{"formula": "TaNb6Sn", "sg": "Pm-3", "xc": "r2SCAN", "shortest Nb–Nb distance [angstrom]": 2.57, "d_NN(Ta–Nb) [angstrom]": 2.94, "d_NN(Nb–Sn) [angstrom]": 2.97}
{"formula": "CsNi(SCN)3", "sg": "P21/c", "xc": "r2SCAN", "d_NN(C–N) [angstrom]": 1.17, "d_NN(C–S) [angstrom]": 1.63, "d_NN(Ni–N) [angstrom]": 1.97, "d_NN(Cs–N) [angstrom]": 3.20}
{"formula": "CaCl6CsNp", "sg": "P-31c", "xc": "r2SCAN+rVV10", "d_NN(Ca–Cl) [angstrom]": 2.73, "d_NN(Np–Cl) [angstrom]": 2.75, "d_NN(Cs–Cl) [angstrom]": 3.43}
{"formula": "HgIrTi6", "sg": "Pm-3", "xc": "r2SCAN", "shortest Ti–Ti distance [angstrom]": 2.42, "d_NN(Ti–Ir) [angstrom]": 2.82, "d_NN(Ti–Hg) [angstrom]": 2.87}
{"formula": "manganese distannide", "sg": "I4/mcm", "xc": "r2SCAN", "d_NN(Mn–Sn) [angstrom]": 2.87, "shortest Mn–Mn distance [angstrom]": 2.89}
{"formula": "CrU2Se6", "sg": "P21/c", "xc": "r2SCAN", "d_NN(Cr–Se) [angstrom]": 2.50, "d_NN(U–Se) [angstrom]": 2.78}
{"formula": "NiPd2Pt2", "sg": "I4/mmm", "xc": "r2SCAN", "d_NN(Ni–Pt) [angstrom]": 2.60, "shortest Pd–Pd distance [angstrom]": 2.74}
{"formula": "Bi2FeMnO6", "sg": "P1", "xc": "r2SCAN+U", "d_NN(Mn–O) [angstrom]": 1.91, "d_NN(Fe–O) [angstrom]": 1.94, "d_NN(Bi–O) [angstrom]": 2.22}
{"formula": "ruthenium trioxide", "sg": "P6322", "xc": "r2SCAN", "d_NN(Ru–O) [angstrom]": 1.88}
{"formula": "Ba2PPd6Pt", "sg": "C2/m", "xc": "r2SCAN", "d_NN(Pd–P) [angstrom]": 2.30, "d_NN(Pd–Pt) [angstrom]": 2.70, "d_NN(Ba–Pd) [angstrom]": 3.19}
{"formula": "In4Pd2Tb5", "sg": "Pbam", "xc": "r2SCAN", "d_NN(Tb–Pd) [angstrom]": 2.85, "d_NN(Pd–In) [angstrom]": 2.94, "d_NN(Tb–In) [angstrom]": 3.22}
{"formula": "HfTi2InN", "sg": "P4/mmm", "xc": "r2SCAN", "d_NN(Ti–N) [angstrom]": 2.09, "d_NN(Hf–N) [angstrom]": 2.26, "d_NN(Hf–In) [angstrom]": 2.95}
{"formula": "H9InN2O8P2", "sg": "Fdd2", "xc": "r2SCAN", "d_NN(N–H) [angstrom]": 1.03, "d_NN(H–O) [angstrom]": 1.20, "d_NN(P–O) [angstrom]": 1.52, "d_NN(In–O) [angstrom]": 2.11}
{"formula": "Al3SbTi12", "sg": "Pmmm", "xc": "r2SCAN", "shortest Ti–Ti distance [angstrom]": 2.54, "d_NN(Ti–Al) [angstrom]": 2.84, "d_NN(Ti–Sb) [angstrom]": 2.91}
{"formula": "CH6Br3MnP", "sg": "P1", "xc": "r2SCAN+rVV10", "d_NN(C–H) [angstrom]": 1.09, "d_NN(P–H) [angstrom]": 1.39, "d_NN(H–Br) [angstrom]": 2.50, "d_NN(Mn–Br) [angstrom]": 2.64}
{"formula": "TlInPo2", "sg": "I4/mcm", "xc": "r2SCAN+rVV10", "d_NN(In–Po) [angstrom]": 2.92, "d_NN(Tl–Po) [angstrom]": 3.66}